First-principles data

gaseous ReO2Cl2, name: dichlorodioxorhenium by ωB97X-D3(BJ) → distance from central Re to ligand O 1.681 Å, distance from central Re to ligand Cl 2.241 Å, Cl–Re–Cl angle 96 degrees, Cl–Re–O angle 111 degrees, O–Re–O angle 116 degrees
elementary step SiHCl* + * → SiCl* + H* on Mo₅Si₃(110) with Si termination by harmonic transition-state theory on RPBE//rev-vdW-DF2 → lg(k_fwd/s⁻¹) at 200 °C 8.6, lg(k_fwd/s⁻¹) at 300 °C 9.3, lg(k_fwd/s⁻¹) at 400 °C 9.8, log10 of the reverse rate constant in s⁻¹ at 300 °C, per site at unit coverages 7.2
model 2 of the GeO₂/Ge(001) interface, O atom (bonded to 3 Ge at 1.85 to 1.95 Å; 1.9 Å from the defect's centre; 1.0 Å into the Ge from the interface) at a Ge dangling bond (backed by two O and one Ge) (charge +1; 0.2 Å into the amorphous GeO2 from the interface) in a stack by HSE06 ΔSCF (remark: atoms' shifts narrowly missed their lab check; one small model of the interface; includes this model's interface dipole) → O 1s BE shift (reference: mean peak position inside the amorphous GeO₂, defect absent) 0.33 eV
Pca2₁ HfO₂ with Lu on 12.5% and Nb on 12.5% of the cation sites, no applied stress, one quasirandom Hf₂₄Lu₄Nb₄O₆₄ supercell, single-domain homogeneous reversal by way of the T phase (P4_2/nmc) by HSE06 on r²SCAN+rVV10 geometries → calculated band gap (at the transition state) 4.7 eV
zinc-blende GaAs (F-43m), O on As's site next to a vacancy of Ga, charge -1, spin 1/2, about Cs symmetry, nucleus: Ga with 4 As at 2.46 to 2.50 Å, 2.47 Å from the atom with the most spin, mean of 2 alike by r²SCAN on HSE06 geometries → N↑ − N↓ in the atom's Voronoi cell 0.034 electrons
hydroxylated bixbyite In₂O₃(111) (3.4 bridging OH nm⁻²), reaction O-H* + Sn(iPr)(NMe2)3 → O-Sn(iPr)(NMe2)2* + HNMe2 (first ligand exchange), surface cell area 1.78 nm² by r²SCAN+rVV10 (remark: not checked against measurements) → adsorption energy of the reactant before it reacts (negative values mean binding) -1.80 eV, reaction energy from separated reactants to separated products -0.90 eV, overall reaction energy at the best site found, separated reactants to separated products -2.04 eV, energy of the adsorbed products relative to the separated reactants, before desorption -1.79 eV, product desorption energy 0.89 eV
CH₃CH(CH₃)NC(CH₃)NC(CH)CH₃(ads) → CH₃CH(CH₃)NC(CH₃)N(ads) + CH₃CCH(ads) on mixed-terminated (Co/Si) CoSi(100) by r²SCAN+rVV10//rev-vdW-DF2 (remark: not checked against measurements; the slab's lower magnetic state isn't used) → surface reaction energy ΔE, each adsorbate in its own cell -0.04 eV
Gd,F-codoped t-Hf₀.₅Zr₀.₅O₂ (P42/nmc) with 6.25% Gd on the cation sublattice and 3.12% F on the anion sublattice, fully relaxed, single Hf₁₅Zr₁₅Gd₂O₆₂F₂ SQS by LDA (remark: the same calculation in r2SCAN+rVV10 missed its lab check) → total energy relative to the ferroelectric orthorhombic phase (Pca21) 30.7 meV per formula unit
Cu2O(100) with 5.6 bridging OH per nm² (a model of copper's native oxide), carrying the product of O-H* + MoCl5 → O-MoCl4* + HCl, H2 adsorbed, 1.43 nm² surface unit cell by r²SCAN+rVV10 → closest H···Mo contact, H of the molecule to Mo of the surface 2.26 Å, sum of the Bader net atomic charges over the adsorbed molecule 0.02 e
α-cristobalite SiO₂(101) surface with 4.9 single silanols/nm², etch step (*O)Si(OH)3 + H2O(g) → *OH + Si(OH)4(g) (H2O breaking the last Si-O back bond; once the site has reacted with 2 H2O), 1.63 nm² supercell by HSE06-D3(BJ)//r²SCAN+rVV10 with a CCSD(T) cluster correction (remark: r2SCAN+rVV10 missed its lab check on barriers; a higher saddle may lie on the way) → intrinsic activation barrier (referenced to the adsorbed reactants) 1.85 eV, transition-state energy minus the sum of the isolated reactant energies 1.12 eV, energy barrier for the back reaction from the adsorbed product complex 1.37 eV
c-boron nitride, Be-on-B substitution by DD-RSH-CAM (remark: this method missed its lab check on levels) → zero-phonon transition energy for electron capture by the q = 0 defect 5.94 eV, lattice reorganization energy λ (e⁻ capture, initial q = 0) 0.65 eV, avg. phonon energy (e⁻ capture at q = 0) 122 meV, lower bound on the HR factor for electron capture at charge 0 5.3, classical energy barrier to non-radiative electron capture by the defect in charge state 0 10.77 eV, emission maximum assuming radiative electron capture by a center of charge 0 5.29 eV
H₂O/hydroxylated m-HfO₂(-111), OH density 2.3 nm⁻² terminal and 2.3 nm⁻² bridging, molecularly adsorbed at 0.76 per nm² by HSE06-D3//r²SCAN+rVV10 (remark: not checked against measurements) → energy of adsorption, negative when adsorption is favorable -1.31 eV
isolated Nb⁰–Ta⁰ atom pair, lowest electronic state found, head-on collision, vs. center-of-mass energy by scalar-relativistic ωB97M-V (remark: not checked against measurements; lacks spin-orbit coupling, which matters here) → minimum approach distance at an energy of 1 eV 1.728 Å, minimum approach distance at an energy of 3 eV 1.668 Å, minimum approach distance at an energy of 10 eV 1.539 Å, minimum approach distance at an energy of 30 eV 1.371 Å, minimum approach distance at an energy of 100 eV 1.147 Å
wurtzite Zn0.67Mg0.33O with Al on 4.17% of the cation sites and compensating vacancies on 2.08% of the cation sites, stress-free, one quasi-random Zn29Mg16Al2O48 cell by HSE06 (remark: not checked against measurements) → squared thickness-mode coupling factor k_t² 11.5 %
Ti-substituted ZrO₂ (monoclinic, P21/c) with a Ti cation fraction of 12.5%, in-plane lattice fixed to the polar phase's (111) plane at 0% biaxial strain, most stable orientation of this phase, one Zr₂₈Ti₄O₆₄ special quasirandom structure by PBEsol (remark: not checked against measurements; the monoclinic phase is strongly distorted) → calculated band gap (counting any defect levels) 3.2 eV
interstitial Ca impurity in hydrogenated silicon carbonitride dielectric (amorphous SiCN:H, [H] = 39 at.%), net charge +1, Fermi energy at midgap, cell average over ground-state sites by HSE06 on r²SCAN geometries (remark: not checked against measurements; the glass is a bond-switching model; charge or spin leaves the guest in some cells; the glass settled further in some cells) → solution energy relative to a free Ca atom -1.53 eV
gas-phase dissociative electron attachment e⁻ + Ir(OMe) → Ir⁻ + OCH3 by PBE0-D3(BJ)//ωB97X-D3(BJ) (remark: not checked against measurements) → thermochemical threshold Eth(0 K) 1.26 eV
hexagonal lanthanum oxide, Na-on-La substitution, atoms exchanged with reservoirs of the pure elements by rev-vdW-DF2 with HSE06 band edges (remark: not checked against measurements) → defect formation energy E^f for a mid-gap Fermi level 4.83 eV, q minimizing the formation energy E_f(q) at EF = Eg/2 above the VBM -2 e
HfSe₂ bilayer with antiparallel layers shifting laterally from AbC AcB to AbC BaC stacking order, site order: bottom to top, uppercase = anion by rev-vdW-DF2 (remark: not checked against measurements; sensitive to the choice of valence shells) → interlayer cohesive energy 18.50 meV/Å², energy barrier for interlayer sliding 13.09 meV per unit cell, interlayer slip barrier per unit interface area 1.084 meV/Å², maximum interfacial shear stress between the sliding layers 254 MPa
HfHCl* on Hf/N-terminated HfN(100) by RPBE//rev-vdW-DF2 (remark: the same calculation in rev-vdW-DF2 missed its lab check) → formation energy referenced to solid hafnium and HCl gas -1.55 eV
amorphous Ga₂O₃, O atom (bonded to 3 Ga; 3.27 Å from the defect) at an O vacancy (charge 0; the missing O was bonded to 3 Ga; nearest metals Ga at 1.5 Å, Ga at 1.6 Å, Ga at 2.2 Å, Ga at 3.4 Å and Ga at 3.5 Å) by HSE06 on r²SCAN geometries (remark: such values missed their lab check; a learned potential made the glass) → ¹⁷O NMR quadrupolar coupling parameter C_Q 4.85 MHz
rutile TiO2, (110) film at -2% biaxial strain, space group Imma, the ideal rutile cell's axes a ≤ b by LDA (remark: the same calculation in PBEsol on the r2SCAN+rVV10 structure missed its lab check) → ε∞ along a 7.20, optical dielectric constant along the b axis 7.20, high-frequency dielectric constant along c 8.57
hydroxylated α-Al₂O₃(0001) surface with 15.3 bridging OH groups per nm² by HSE06 ΔSCF on r²SCAN+rVV10 geometries (remark: its calibration, in a metal, may not carry over) → Al 2p3/2 binding energy (interior line, about 4 Å deep, referenced to the vacuum level, calibrated to one measured line) 77.42 eV
Si(100)-(2×1) with the dangling bond of every dimer atom saturated by one H, N atom (in C10H24MoN3; bonded to C and Mo; one of 2 alike) of the adsorbed product of the step Si-H* + Mo(NtBu)2(NMe2)2 → Si-Mo(NtBu)2(NMe2)* + HNMe2, at a coverage of 0.85/nm² by HSE06 ΔSCF on r²SCAN+rVV10 geometries (remark: not checked against measurements; the product may have lower forms) → core-level N 1s binding-energy shift (relative to N bonded to C and Mo in gaseous Mo(NtBu)2(NMe2)2) -0.29 eV